Computed values

Calculations on C<sub>10</sub>H<sub>12</sub>CoN<sub>6</sub>O<sub>6</sub> [#15] with r²SCAN+rVV10 yield a hole eff. mass (b direction) of 46 m0.